Simulation summary

CHC overlayer on Al-terminated D023-ZrAl3(110), supercell area of 1.47 nm² by optB88-vdW//rev-vdW-DF2 (remark: not checked against measurements; the surface itself rearranges) -> average formation energy per adsorbate at a coverage of 5.4 nm⁻², relative to gas-phase CH4 and H2 2.85 eV, average formation energy per adsorbate at a coverage of 6.8 nm⁻², relative to gas-phase CH4 and H2 2.96 eV, average formation energy per adsorbate at a coverage of 8.2 nm⁻², relative to gas-phase CH4 and H2 3.10 eV, average formation energy per adsorbate at a coverage of 11.6 nm⁻², relative to gas-phase CH4 and H2 3.30 eV
an adlayer of Cp on Si/Ti-terminated Ti5Si3(0001), 1.44 nm² cell by rev-vdW-DF2 (remark: not checked against measurements; the surface itself rearranges; the program warned about an electronic state) -> average formation energy per adsorbate at a coverage of 2.8 nm⁻², relative to gas-phase CH4 and H2 4.40 eV
H adlayer on the Al-terminated Ni2Al3(10-11) surface, supercell area of 1.21 nm² by RPBE//rev-vdW-DF2 (remark: not checked against measurements) -> E_form per adsorbate (mean, 0.8 nm⁻², H2(g) reference) -0.36 eV, E_form per adsorbate (mean, 4.1 nm⁻², H2(g) reference) -0.24 eV, E_form per adsorbate (mean, 10.8 nm⁻², H2(g) reference) -0.07 eV, E_form per adsorbate (mean, 12.4 nm⁻², H2(g) reference) -0.06 eV
CN overlayer on the Al/Cu-terminated θ-CuAl2(101) surface, supercell area of 1.41 nm² by r2SCAN+rVV10//rev-vdW-DF2 (remark: not checked against measurements; the surface itself rearranges; at best metastable in rev-vdW-DF2; may be far too high, as forms that rebuild the surface were set aside) -> coverage-dependent average formation energy per adsorbate, θ = 7.8 nm⁻², relative to CH4, NH3 and H2 in the gas phase 2.69 eV, coverage-dependent average formation energy per adsorbate, θ = 8.5 nm⁻², relative to CH4, NH3 and H2 in the gas phase 2.78 eV
adlayer of CH3O on the Al termination of NiAl(100), supercell area of 1.0 nm² by optB88-vdW//rev-vdW-DF2 (remark: not checked against measurements; the surface itself rearranges; at best metastable in rev-vdW-DF2; may be far too high, as forms that rebuild the surface were set aside) -> coverage-dependent average formation energy per adsorbate, θ = 13.1 nm⁻², relative to CH4, H2O and H2 in the gas phase 0.15 eV
SiCl-covered Rh(100), supercell area of 1.16 nm² by RPBE//rev-vdW-DF2 (remark: a forced packing, past saturation) -> coverage-dependent average formation energy per adsorbate, θ = 12.0 nm⁻², relative to SiH4, HCl and H2 in the gas phase -1.50 eV, coverage-dependent average formation energy per adsorbate, θ = 13.8 nm⁻², relative to SiH4, HCl and H2 in the gas phase -0.74 eV
an adlayer of CH3O on Al/Ru-terminated RuAl(110), 1.01 nm² cell by rev-vdW-DF2 (remark: not checked against measurements; the surface itself rearranges) -> coverage-dependent average formation energy per adsorbate, θ = 9.9 nm⁻², relative to CH4, H2O and H2 in the gas phase 0.53 eV, coverage-dependent average formation energy per adsorbate, θ = 10.9 nm⁻², relative to CH4, H2O and H2 in the gas phase 0.65 eV, coverage-dependent average formation energy per adsorbate, θ = 11.8 nm⁻², relative to CH4, H2O and H2 in the gas phase 0.78 eV
adlayer of iPr-amd on Al/Cu-terminated η2-CuAl(001) (axes b < c < a), 1.48 nm² cell, iPr-amd: N,N'-diisopropylacetamidinate by rev-vdW-DF2 (remark: not checked against measurements; at best metastable in rev-vdW-DF2; may be far too high, as forms that rebuild the surface were set aside) -> coverage-dependent average formation energy per adsorbate, θ = 2.7 nm⁻², relative to CH4, NH3 and H2 in the gas phase 6.53 eV